formula; system; theory; mean Bader charge per atom for 2 O atoms lying 3.5 Å from the defect center [e]; Bader partial charge q on one oxygen atom lying 3.6 Å from the defect center [e]
low quartz (silica); Naᵢ, net charge +1 e; r2SCAN; -1.63; -1.63